the 180° domain wall on (100) in tetragonal BaTiO3, with a and b clamped to SrTiO3 | LDA on r²SCAN+rVV10 geometries (remark: not checked against measurements) | DW energy 20.3 mJ/m²
180° domain boundary on (10-10) in wurtzite ZnO, zigzag inversion domain boundary of IDB* type, (0001) biaxial strain of -4% | DFT (PBEsol) (remark: not checked against measurements) | DW energy 205.3 mJ/m² | domain-wall motion barrier per unit wall area 390.7 mJ/m² | change in polarization across the domain wall 207.0 μC/cm2
180° domain boundary on (11-20) in wurtzite Al0.500Ga0.500N, armchair polarity-inversion boundary, single sample of random alloy occupancy over 240 sites | r²SCAN on r²SCAN+rVV10 geometries (remark: not checked against measurements) | DW energy 339 mJ/m² | average Peierls-type barrier for one-step motion of a flat domain wall 330 mJ/m²
R3c-LiNbO3, 180° wall on (10-10), X-oriented 180° domain wall, biaxially strained by -2% transverse to the polar axis | r²SCAN+rVV10 (remark: not checked against measurements; the cell's two walls differ) | DW energy 208.8 mJ/m² | domain-wall motion barrier per unit wall area 33.2 mJ/m² | depinning field for rigid motion of the whole domain wall at 0 K 5.5 MV/cm
90° ferroelectric domain wall lying in the (011) plane of Pca2_1 Hf0.75Zr0.25O2 in the head-to-tail configuration, a twin that exchanges b and c, by the operation (a,c,b), cations ordered with one Zr in each 12-atom cell | DFT (PBEsol) (remark: not checked against measurements) | DW energy 316.7 mJ/m² | E_m of the whole wall for one step, with O retained in its cation tetrahedron 15.8 mJ/m² | polarization jump across the domain wall, O kept within its cation tetrahedron 77.1 μC/cm2
R3c-LiNb0.136Ta0.864O3, 180° wall on (11-20), the Y wall, one random arrangement of 220 sites | HSE06 on r²SCAN+rVV10 geometries (remark: not checked against measurements) | DW energy 83 mJ/m² | average Peierls-type barrier for one-step motion of a flat domain wall 22 mJ/m²
180° domain wall on (010) in polar orthorhombic (Pca21) HfO2, tetragonal distortion pattern preserved, polar layers aligned, strain perpendicular to the polar axis of 0% along a and +3% along b | HSE06 on r²SCAN+rVV10 geometries (remark: not checked against measurements) | DW energy 298 mJ/m²
180° domain boundary on (21-30) in wurtzite BeO, array of kinks spaced 2.5 cells apart on an IDB*, wall moves as the kinks move, -4% equibiaxial strain in the (0001) plane | DFT (PBEsol) (remark: not checked against measurements) | DW energy 302.7 mJ/m² | domain-wall motion barrier per unit wall area 247.3 mJ/m² | change in polarization across the domain wall 275.1 μC/cm2
tetragonal PbTiO3 with a 180° domain wall parallel to (110), equibiaxial strain of +1% transverse to the polar axis | DFT (PBEsol) (remark: not checked against measurements) | DW energy 156 mJ/m² | domain-wall motion barrier per unit wall area 70.4 mJ/m² | change in polarization across the domain wall 183.4 μC/cm2
the 180° domain wall on (010) in polar orthorhombic (Pca21) Zr0.750Ti0.250O2, with the tetragonal pattern reversed and the polar layers in register, which is locally Pbca, one random arrangement of 168 sites | LDA on r²SCAN+rVV10 geometries (remark: not checked against measurements) | DW energy -4 mJ/m² | mean barrier for the wall to move one step, held flat (with oxygen crossing the cation plane) 180 mJ/m²
180° domain wall on (100) in polar orthorhombic (Pca21) Hf0.5Zr0.5O2, with the tetragonal pattern kept and the polar layers in register, cations ordered in planes that alternate along c, at -2% biaxial strain across the polar axis | r2SCAN meta-GGA (remark: not checked against measurements) | DW energy 270.9 mJ/m² | E_m of the whole wall for one step, with O retained in its cation tetrahedron 82.1 mJ/m² | polarization jump across the domain wall, O kept within its cation tetrahedron 117.6 μC/cm2
180° domain boundary on (21-30) in wurtzite Al0.583Ga0.417N, stepped IDB* (a kink each 2½ cells), propagating through movement of those kinks, one randomly drawn configuration (216 sites) | r²SCAN+rVV10 (remark: not checked against measurements) | DW energy 342 mJ/m²
180° domain boundary on (21-30) in wurtzite Al0.333Ga0.667N, stepped IDB* (a kink each 2½ cells), propagating through movement of those kinks, one randomly drawn configuration (216 sites) | r²SCAN on r²SCAN+rVV10 geometries (remark: not checked against measurements) | DW energy 354 mJ/m²
180° domain wall on (100) in polar orthorhombic (Pca21) ZrO2, 0% a-axis and -3% b-axis strain transverse to the polar axis, tetragonal pattern maintained, polar layers half a cell out of registry | r2SCAN meta-GGA (remark: not checked against measurements) | DW energy 439.8 mJ/m² | E_m of the whole wall for one step, with O retained in its cation tetrahedron 10.2 mJ/m² | polarization jump across the domain wall, O kept within its cation tetrahedron 116.6 μC/cm2
the 180° domain wall on (31-40) in wurtzite GaN, an IDB* with a kink every 3½ cells, whose step moves those kinks, at +3% biaxial strain across the polar axis | HSE06 on r²SCAN+rVV10 geometries (remark: not checked against measurements) | DW energy 288.7 mJ/m² | domain-wall motion barrier per unit wall area 124.1 mJ/m²
180° domain boundary on (10-10) in wurtzite CuBr, zigzag-oriented inversion boundary, IDB* structure | DFT (PBEsol) (remark: not checked against measurements; a lower form on the path isn't counted) | DW energy -56.3 mJ/m² | domain-wall motion barrier per unit wall area 90.8 mJ/m²
the 180° domain wall on (11-20) in wurtzite AgI, the armchair inversion boundary | LDA on r²SCAN+rVV10 geometries (remark: not checked against measurements; a lower form on the path isn't counted) | DW energy 5.9 mJ/m² | domain-wall motion barrier per unit wall area 46.5 mJ/m²
180° domain boundary on (21-30) in wurtzite AlN, array of kinks spaced 2.5 cells apart on an IDB*, wall moves as the kinks move, +3% equibiaxial strain in the (0001) plane | DFT (PBEsol) (remark: not checked against measurements) | DW energy 242.7 mJ/m² | domain-wall motion barrier per unit wall area 128.9 mJ/m² | change in polarization across the domain wall 237.9 μC/cm2
180° domain wall on (010) in polar orthorhombic (Pca21) Hf0.500Zr0.500O2, tetragonal mode changing sign across the wall, no offset between polar layers, locally Pbca, one random occupation of a 168-site cell | PBEsol on r²SCAN+rVV10 geometries (remark: not checked against measurements) | DW energy -21 mJ/m² | mean barrier for the wall to move one step, held flat (with oxygen crossing the cation plane) 232 mJ/m²
the 180° domain wall on (11-20) in wurtzite Al0.708Sc0.292N, the armchair inversion boundary, one random arrangement of 240 sites | r²SCAN+rVV10 (remark: not checked against measurements) | DW energy 235 mJ/m² | average Peierls-type barrier for one-step motion of a flat domain wall 178 mJ/m²
180° domain boundary on (10-10) in wurtzite Al0.667Sc0.333N, IDB*-type inversion domain wall (zigzag), one random occupation of a 216-site cell | LDA on r²SCAN+rVV10 geometries (remark: not checked against measurements) | DW energy 164 mJ/m² | average Peierls-type barrier for one-step motion of a flat domain wall 320 mJ/m²
the 180° domain wall on (10-10) in wurtzite Al0.870Sc0.130N, the zigzag inversion boundary IDB*, one random arrangement of 216 sites | PBEsol on r²SCAN+rVV10 geometries (remark: not checked against measurements) | DW energy 200 mJ/m² | average Peierls-type barrier for one-step motion of a flat domain wall 456 mJ/m²
180° domain wall on (010) in polar orthorhombic (Pca21) Hf0.944Si0.056O2, tetragonal distortion pattern preserved across the wall, polar layers aligned, single random configuration of 216 sites | HSE06 on r²SCAN+rVV10 geometries (remark: not checked against measurements; the walls aren't all flat; a lower form on the path isn't counted) | DW energy 110 mJ/m² | mean barrier for the wall to move one step, held flat (with oxygen staying in its cation tetrahedron) 60 mJ/m²
180° domain boundary on (31-40) in wurtzite SiC, array of kinks spaced 3.5 cells apart on an IDB*, wall moves as the kinks move, -4% equibiaxial strain in the (0001) plane | r2SCAN meta-GGA (remark: not checked against measurements) | DW energy 611.9 mJ/m² | domain-wall motion barrier per unit wall area 352.8 mJ/m² | change in polarization across the domain wall 419.4 μC/cm2